{"formula": "4H-SiC", "sg": "P63mc", "case": "Cl on C's site next to N on C's site, 4H polytype, charge +2, on the C site with 4 Si at 1.88 to 1.90 Å, atom: Cl with 4 Si at 2.21 to 2.67 Å and 1 N at 2.74 Å, part of the defect", "xc": "HSE06 ΔSCF on r2SCAN geometries", "remark": "such values missed their lab check, which had only other elements", "Cl 2p XPS chemical shift vs. Cl on the C site (q = +3) [eV]": -0.74}
{"formula": "m-ZrO₂", "case": "complex formed by a Zr vacancy and a Cl-for-O substitution, charge -3, on the O site with 3 Zr at 2.05 to 2.16 Å, atom: Cl with 2 Zr at 2.50 to 2.59 Å and 9 O at 2.74 to 3.15 Å, part of the defect", "xc": "PBEsol ΔSCF on r2SCAN geometries", "remark": "such values missed their lab check, which had only other elements", "Cl 2p XPS chemical shift vs. Cl on the O site (q = +1) [eV]": -1.66}